First-principles data

Formula, Space group, System, Functional, Remark, Result
LaInO3, P6_3/mmc, [11-20] axis strained uniaxially by -3%, vdW-DF3-opt1, -, strain energy per atom 5.988 meV per atom; σ_uniaxial (tensile > 0) -4.015 GPa
Mg2Al2Te4Se, P-3m1, [1-100] axis strained uniaxially by -0.5%, r²SCAN+rVV10, -, strain energy per atom 0.146 meV per atom; σ_uniaxial (tensile > 0) -0.327 GPa
Ca3SiO, Imma, "[010] axis strained by -3.6%, remaining dimensions unchanged", GGA-PBEsol, -, strain energy per atom 11.99 meV per atom; σ_uniaxial (tensile > 0) -5.585 GPa
In2Ga2STe3, P3m1, "biaxial ε_∥ = -3%, (0001) plane", r²SCAN+D3(BJ), -, strain energy per atom 16.24 meV per atom; ⟨σ_∥⟩ (tension positive) -2.972 GPa
Ba2LaTaO6, R-3, -1.2% biaxial strain in the (10-10) plane, GGA-PBEsol, -, strain energy per atom 1.762 meV per atom; ⟨σ_∥⟩ (tension positive) -1.826 GPa
GaAlAsSb, Pmm2, "biaxial ε_∥ = -1.5%, (001) plane", PET-OMAD-S (machine-learned potential), -, strain energy per atom 3.055 meV per atom; ⟨σ_∥⟩ (tension positive) -1.278 GPa
dehydroxylated pyrophyllite (Al2Si4O11), -, "(001) in-plane biaxial strain of +2.25%, no out-of-plane cell relaxation", SevenNet-0+D3(BJ) (machine-learned potential), -, strain energy per atom 12.25 meV per atom; ⟨σ_∥⟩ (tension positive) 6.787 GPa
BaSbO3, R-3, "-2.25% biaxial strain in the (11-20) plane, other dimensions held", r²SCAN, -, strain energy per atom 15.32 meV per atom; ⟨σ_∥⟩ (tension positive) -7.603 GPa
GaAl2P3, Imm2, "biaxial ε_∥ = +2%, (001) plane", r²SCAN, -, strain energy per atom 7.004 meV per atom; ⟨σ_∥⟩ (tension positive) 2.717 GPa
anticotunnite Li2O, -, [100] axis strained uniaxially by +0.8%, rigid-ion Morse (force field), -, strain energy per atom 0.250 meV per atom; σ_uniaxial (tensile > 0) 1.277 GPa
super-Cmcm InSb, -, [001] axis strained uniaxially by +2.4%, MACE-MPA-0 (machine-learned potential), doubtful: it relaxed to a cell whose proportions differ from the given one's by over 8%, strain energy per atom 1.168 meV per atom; σ_uniaxial (tensile > 0) 0.514 GPa
half-Heusler TiIrAs, F-43m, "(001) in-plane biaxial strain of +1%, no out-of-plane cell relaxation", GGA-PBEsol, -, strain energy per atom 4.014 meV per atom; ⟨σ_∥⟩ (tension positive) 3.839 GPa
AgBiOSe, P4/nmm, -3% biaxial strain in the (110) plane, GGA-PBEsol, -, strain energy per atom 17.22 meV per atom; ⟨σ_∥⟩ (tension positive) -5.213 GPa
In2Te, C2/m, "biaxial ε_∥ = -1.5%, (001) plane", r²SCAN, doubtful, strain energy per atom 4.802 meV per atom; ⟨σ_∥⟩ (tension positive) -1.404 GPa
KNaTl2I4, P2/m, [100] axis strained uniaxially by +1.5%, GGA-PBEsol, -, strain energy per atom 0.324 meV per atom; σ_uniaxial (tensile > 0) 0.176 GPa
Mg2TiO4, P-3m1, +1.5% shear deformation between [1-100] and [0001], MACE-MPA-0 (machine-learned potential), -, strain energy per atom 0.295 meV per atom; shear stress σ_s 0.540 GPa